Within r²SCAN, a La atom occupying an Y lattice site (La_Y) (10-fold site) in Ir3 Y5 in P4/ncc (1 in 20) is found to have a substitution energy of 0.50 eV.
Within rev-vdW-DF2, an isolated sheet of Mo1 S3 Se1 W1 in Cm (1 layer) is found to have a computed smallest direct gap of 1.630 eV.
Within r2SCAN+D3(BJ), Ga substituting for Sn (site 1 of 2) in Sn3GeO8 in Cmmm (1 in 6) is found to have a computed widest gap near the Fermi level of 1.931 eV and a computed gap between filled and empty levels of 0.000 eV.
Within r²SCAN, In4 Li5(11-20) surface in P-3m1 (4.7 Å film) is found to have a density of states within about 0.2 eV of the Fermi level of 0.255 states/eV per atom.
Within r²SCAN, the neutral Ti vacancy (V_Ti) in C2 Nb1 Ti1 in P4/mmm (32-atom cell) is found to have a density of states within about 0.4 eV of the Fermi level of 0.251 states/eV per atom.
Within GGA-PBE, NbVO5 in Cc is found to have a formation energy of -2.46 eV per atom.
Within MACE-MPA-0 (machine-learned potential), Sn4GeS3Te2 in R3m (remark: without LO-TO splitting) is found to have a highest zone-center phonon of 234 cm⁻¹.
alpha-wolfram(111) surface (12.9 Å film) was studied in DFT-LDA, where its surface energy equals 4.05 J/m². In experiments on W (Im-3m), the mean surface energy is 2.9 J/m².
Within GGA-PBE, La substituting for Zr (site 1 of 2) in Zr2TiSiO8 in I-4m2 (1 in 6) (remark: doubtful) is found to have a net spin moment of the cell of 0.456 μB and a largest spin moment on one atom of 0.044 μB.
Within DFT-LDA, Ge1 Si1 Ti1 in Fdd2 is found to have a density of states within about 0.2 eV of the Fermi level of 0.352 states/eV per atom.
A Ge atom occupying an Al lattice site (Ge_Al) in lanthanum aluminium oxide in I4/mcm (1 in 8) was studied in GGA-PBE, where its substitution energy equals 6.24 eV.
Within r²SCAN, ordered PtGe0.5Si0.5(100) surface in Pmma (4.9 Å film) is found to have a mean distance to the nearest neighbour of 2.442 Å, a distance between the film's outermost nuclei of 2.610 Å and a shortest distance between two atoms of 2.428 Å.
The neutral Ru vacancy (V_Ru) (next to 6 Ge, 6 Ru and 1 Si) in ordered RuGe0.75Si0.25 in R3 (32-atom cell, from the pure elements) was studied in GGA-PBEsol, where its formation energy equals 0.83 eV.
Mo substituting for Ta in K2TaNbO6 in Fm-3m (1 in 4) was studied in GGA-PBE, where its lattice constant a equals 8.037 Å, its mean distance from the doped site to its 6 nearest neighbours equals 1.974 Å and its change in volume per atom equals -0.648 %.
A C atom occupying a N lattice site (C_N) (site 3 of 8) in ordered Ge1.5Si1.5N4 in Pm (1 in 16) was studied in PBE+D3, where its net spin moment of the cell equals 1 μB and its largest spin moment on one atom equals 0.241 μB.
Within r²SCAN, a Re atom occupying a W lattice site (Re_W) in Mo2 Si6 W1 in C222 (1 in 4) is found to have a computed gap between filled and empty levels of 0.000 eV.
Within GGA-PBEsol, Al1 In1 O3 in R32 is found to have a volume of 10.6 Å³ per atom.
Within GGA-PBE, Al1 As1 B2 P2(11-20) surface in P3m1 (3.5 Å film) is found to have a surface energy of 0.63 J/m².
Ba1 Ni2 P2 in I4/mmm was studied in DFT-LDA, where its density of states within about 0.2 eV of the Fermi level equals 0.736 states/eV per atom.
Co1 Pd1 in R-3m was studied in EAM (force field), where its volume equals 13.2 Å³ per atom.
rock-salt lead monoselenide(001) surface in Fm-3m (15.6 Å film) was studied in r²SCAN, where its computed smallest direct gap equals 1.036 eV. Experimentally, bulk PbSe (rocksalt, Fm-3m) has a smallest direct gap of 0.29 eV (300 K).
Within MACE-MPA-0 (machine-learned potential), Co1 Cu2(111) surface in Fm-3m (6.4 Å film) (remark: doubtful: the cells may differ in a second way, such as a distortion that only some of them made, so their differences needn't come from the stated change) is found to have a surface energy of 0.82 J/m².
BaNCSCl in P21/m was studied in HSE06@PBE, where its computed band gap equals 5.17 eV.
A C atom occupying a N lattice site (C_N) (site 3 of 3) in Hf1 N3 Ti1 Zr1 in C2 (1 in 15) was studied in GGA-PBEsol, where its substitution energy equals 1.77 eV.